Calculated properties

Compound  Symmetry  Case  Theory  Result
alpha-Al2O3  R-3c  Ca on Al's site next to N on O's site  r2SCAN meta-GGA  binding energy (positive if they attract) (Ca_Al(-1) + N_O(+1) → Ca_Al–N_O(0)) 0.95 eV; binding energy (positive if they attract) (Ca_Al(-1) + N_O(0) → Ca_Al–N_O(-1)) 0.14 eV; binding energy (positive if they attract) (Ca_Al(-1) + N_O(-1) → Ca_Al–N_O(-2)) -1.08 eV
cubic indium oxide  -  substitutional Mg impurity at the In site next to a substitutional N impurity at the O site  r2SCAN meta-GGA  binding energy (positive if they attract) (Mg_In(-1) + N_O(+3) → Mg_In–N_O(+2)) 2.26 eV; binding energy (positive if they attract) (Mg_In(-1) + N_O(+2) → Mg_In–N_O(+1)) 1.57 eV; binding energy (positive if they attract) (Mg_In(-1) + N_O(0) → Mg_In–N_O(-1)) -0.13 eV